Computed values

At the optB88-vdW//r2SCAN+rVV10 level, Mo(CO)6 adsorbed on a full inhibitor layer of ethanethiol (bound by EtSH → C2H5S* + ½ H2; 6.1 per nm²) on bare W(110) (1.48 nm² cell) (remark: not checked against measurements) shows a molecular adsorption energy (negative if bound) of -0.44 eV.
According to LAK + Boltzmann transport with a constant relaxation time, SrPtGe$_3$ in I4mm, No. 107 (r2SCAN-relaxed structure) (remark: the same calculation in r2SCAN missed its lab check on Hall coefficients for a constant mean free path) has an ordinary weak-field Hall coefficient at 295 K (negative if electron-like) (field along a) of 2.87 ×10⁻¹⁰ m³/C, an ordinary weak-field Hall coefficient at 295 K (negative if electron-like) (field along c) of 5.19 ×10⁻¹⁰ m³/C and an ordinary weak-field Hall coefficient at 295 K (negative if electron-like) (averaged over directions) of 3.64 ×10⁻¹⁰ m³/C.
According to PBEsol molecular dynamics, one impact of a neutral 14.3 eV Xe atom on bare Pt(111) surface (polar angle of incidence 45°, impact parameters of 0.44 Å and 1.89 Å with respect to two first-layer Pt atoms, surface temperature 0 K) (remark: not checked against measurements; one trajectory, not a mean) has a kinetic energy of the reflected Xe of 4.98 eV and a share of its energy that the reflected Xe keeps of 34.8 %.
At the DD-PBE0 on HSE06 geometries level, interstitial Al in alpha-Al2O3 in R-3c (charge -2, spin 1/2, about C3 symmetry, nucleus: Al with 3 O at 1.89 Å, part of the defect and with the most spin) (remark: the state is in doubt; the isotropic part lacks core polarization) shows an isotropic ²⁷Al hyperfine coupling a of 452 MHz and an axial ²⁷Al hyperfine coupling b (A∥ = a + 2b) of 48.7 MHz.
At the r2SCAN+rVV10 level, an anatase-type TiO$_2$–HfO$_2$ superlattice with (001) stacking (1 and 1 cation planes in turn, stress-free, space group C2, the ideal anatase cell's axes a ≤ b) (remark: this method missed its lab check; the cell is polar, so this may be a frozen ferroelectric's response) shows a soft-mode frequency along a of 97 cm-1, a soft-mode frequency along b of 97 cm-1, a soft-mode frequency along c of 97 cm-1, a soft-mode share of the ionic permittivity along a of 0.53, a soft-mode share of the ionic permittivity along b of 0.53 and a soft-mode share of the ionic permittivity along c of 0.41.
At the HSE level, PtPb$_4$ in P4/nbm, No. 125 (r2SCAN-relaxed structure) shows a mean Fermi velocity of 8.33 ×10⁵ m/s.
At the B3LYP-D4/C-PCM with 12 explicit outer waters level, [MoO$_3$(C$_2$H$_3$O$_2$)(OH)]2− in water (trigonal bipyramidal, singlet, ligand bound by 1 carboxyl O; ligand, in any protonation state: acetate) (remark: a species often fell apart among outer waters) shows a mean bond length from Mo to the ligand's carboxyl O of 2.683 Å, a mean bond length from Mo to oxo of 1.744 Å, a mean bond length from Mo to hydroxide of 1.916 Å, a number of hydrogen bonds donated to the outer waters of 0.00 and a number of hydrogen bonds accepted from the outer waters of 9.
According to HSE06 on r2SCAN geometries, the intrinsic-type stacking fault on the (111) plane of C in Fd-3m, No. 227 (compressed by 3% perpendicular to the plane, with the work term for that constant stress included) (remark: not checked against measurements) has a fault energy of 562 mJ/m².